First-principles data

compound, space group, system, functional, remark, result
gas-phase protolysis Ni(CH2CHCH2)Cp + CH3C(O)OH → Ni(CH3C(O)O)Cp + CH3CHCH2, -, -, ωB97X-D3(BJ), -, Ni-C distance (reacting bond in the first reactant) 1.94 Å; Ni-C Mayer bond order (reacting bond in the first reactant) 1.96; Hirshfeld charge on the Ni in the first reactant 0.10 e; H-O distance (reacting bond in the second reactant) 0.97 Å; H-O Mayer bond order (reacting bond in the second reactant) 0.95
CH₃_ad on the Si termination of tetragonal MoSi₂(112) already bearing F adatoms at an areal density of 16.9 nm⁻², -, surface cell area 1.24 nm², RPBE//rev-vdW-DF2, "the same calculation in rev-vdW-DF2 missed its lab check on clean surfaces; the surface itself rearranges; the layer rearranges into a higher form than its reference, and a lower one may exist; the layer has a lower arrangement that the search missed; may include a further rebuilding of the surface", adsorption energy (negative if bound) -1.06 eV; change in adsorption energy from the clean surface (positive if weaker) 1.43 eV
insertion reaction W(CH₃)₆ + SiH₂ → W(SiH₂CH₃)(CH₃)₅ in the gas phase, -, -, r²SCAN-D4//ωB97X-D3(BJ), the same calculation in ωB97M-V missed its lab check on transition metals' reaction enthalpies, reaction enthalpy at 298 K -296.1 kJ/mol
sinoite (N₂OSi₂), -, "O antisite on the N site (ON), M_tot = 0 μ_B at q = -1, M_tot = 1 μ_B at q = -2, metastable state at q = -2", DD-r²SCAN, one charge is never the lowest (negative U); such values missed their lab check, emission width at 0 K (hole capture at charge -2) 0.67 eV
amorphous GaZnO_x (Ga/Zn = 2/1), -, "O atom (bonded to 2 Ga and 2 Zn; 3.04 Å from the defect) at an O vacancy (charge 0; the missing O was bonded to 3 Ga; nearest metals Ga at 1.5 Å, Ga at 1.9 Å, Ga at 2.2 Å, Ga at 3.1 Å and Zn at 3.4 Å)", LAK on r²SCAN geometries, such values missed their lab check; a learned potential made the glass; includes a lasting rearrangement of the glass, quadrupole coupling C_Q of ¹⁷O 3.33 MHz
unsupported (111) nanosheet comprising 6 cationic layers of m-HfO₂ (P21/c), -, "yttrium doping in the second cation plane, 2 Y in place of Hf plus 1 O vacancy per 49 Å², bare surfaces", r²SCAN+rVV10, not checked against measurements; the k-mesh can miss a band edge, ionisation energy (face near the dopants) 6.34 eV; ionisation energy (far face) 7.18 eV; electron affinity (face near the dopants) 2.56 eV; electron affinity (far face) 3.39 eV; calculated band gap (counting any surface states) 3.79 eV
CTi, "Fm-3m, no. 225", "solute K atoms, Δμi ≤ 0 and vacancy E_f ≥ 0 as the only bounds on the rich limits, no limits from other compounds", PBEsol on r²SCAN geometries, the same calculation in r2SCAN missed its lab check; this route is in doubt, "equilibrium activation energy of diffusion by Ti vacancies, from its most stable site (Ti-rich) 5.75 eV; equilibrium activation energy of diffusion by Ti vacancies, from its most stable site (C-rich) 5.08 eV"
surface obtained by adding 0.8 Cl atoms per nm² to bare Al(100), -, "recoil ejection of Cl from the surface, outward normal impulse on an outermost chlorine atom bound to the surface via 2 aluminum neighbors, recoil energy 3.972 eV, one trajectory in a 1.27 nm² simulation cell at 0 K", r²SCAN molecular dynamics, the fragment may still share charge with the slab where its flight was stopped, gain in potential energy (at 12.98 fs) 0.58 eV; gain in potential energy (at 23.96 fs) 1.19 eV; gain in potential energy (at 39.03 fs) 1.81 eV; gain in potential energy (at 53.56 fs) 2.23 eV; gain in potential energy (at 73.72 fs) 2.66 eV; gain in potential energy (at 96.52 fs) 2.95 eV
zinc-blende InP, F-43m, "Be on In's site next to O on P's site, charge +2, atom: P with 1 O at 1.61 Å and 3 In at 2.55 to 2.60 Å, 1.6 Å from the defect", PBEsol ΔSCF on r²SCAN geometries, "such values missed their lab check, which had only other elements; one k-point can split like atoms by about 0.3 eV", core-level P 2p binding-energy shift (relative to the perfect crystal) 1.65 eV
F on O's site in amorphous In-Zn oxide (In:Zn = 2:1), -, "at an O site originally bonded to Zn at 1.89 Å, Zn at 1.98 Å, In at 2.15 Å, In at 2.18 Å", r2SCAN meta-GGA, a learned potential made the glass; not checked against measurements; one site in one model; includes a lasting rearrangement of the glass, "reaction energy of filling the O vacancy (negative if favourable) (from ½F2, charge +2 when empty and +1 when filled, Fermi level at the conduction band minimum) -3.67 eV"
diamond-cubic Ge, Fd-3m, "Nb on Ge's site, at the measured lattice, charge -1, spin 1, about Td symmetry, nucleus: Nb with 4 Ge at 2.53 Å, part of the defect and with the most spin", DD-PBE0 on HSE06 geometries, not checked against measurements, quadrupole coupling eQVzz/h of ⁹³Nb 0.00 MHz
monoclinic O₂Zr, -, "Ta-for-Zr substitution adjacent to a N-for-O substitution (TaZr–NO), charge +1, spin 1/2, on the O site with 3 Zr at a mean 2.09 Å, about C1 symmetry, nucleus: O with 1 Ta at 2.20 Å and 3 Zr at 2.20 to 2.30 Å, 2.84 Å from the atom with the most spin", r²SCAN on HSE06 geometries, this charge is never the stable one; in a test radical the isotropic part was over 25% off the all-electron value, isotropic ¹⁷O hyperfine coupling a -9.50 MHz; axial ¹⁷O hyperfine coupling b (A∥ = a + 2b) -4.22 MHz
perovskite-phase SrZrO₃ with 1 zirconium substituted for strontium and 1 strontium vacancy for every 8 formula units, -, "minimum-energy configuration among those tried, full stress relaxation, space group 25, pseudocubic axes a ≤ b ≤ c", PBEsol on r²SCAN+rVV10 geometries, this method missed its lab check, optical permittivity along a 4.75; optical permittivity along b 4.63; optical permittivity along c 4.66
InGaZnO4, P2/m, "interstitial F next to interstitial F, with its cations ordered, net spin 0 μB at charge 0 and 1 μB at charge -1, in a metastable form at charge 0", HISS, a lower electronic state was found; it has rearranged away from the named sites; one charge is never the lowest (negative U); one vibration describes it poorly; from an extrapolated curve; such values missed their lab check, "Huang Rhys factor (charge -1, from the geometry of charge 0) 140"
a-SnO₂, -, "reaction Sn-O + H2 → Sn-H + H-O of one molecule with one Sn-O bond, product side, one reacting bond of 2.05 Å picked for a low-energy TS, attacked Sn centre bearing 5 O, departing O bearing 3 Sn at 102° and 131° to the reacting bond", r²SCAN+rVV10, a learned potential made the glass; other bonds change too; reducing the cations instead may be far more favourable; the attacked bond doesn't fully break, Bader charge of the attacked Sn 2.35 e; Bader charge of the leaving O -1.31 e; Bader charge of the molecule's attacking H -0.32 e; Bader charge of the transferred H 0.64 e
Si3N4 on Si(001), -, N atom (bonded to 3 Si at 1.68 to 1.72 Å; 3.4 Å from the defect's centre; 3.8 Å into the amorphous Si3N4 from the other interface) at interstitial H (charge +1; 4.2 Å into the amorphous Si3N4 from the interface) in a stack, PBEsol ΔSCF on HSE06 geometries, atoms' shifts narrowly missed their lab check; one small model of the interface, core-level N 1s binding-energy shift (relative to the same atom without the defect) 0.80 eV; initial-state part of the N 1s shift (relative to the same atom without the defect) 0.76 eV; final-state (screening) part of the N 1s shift (relative to the same atom without the defect) 0.04 eV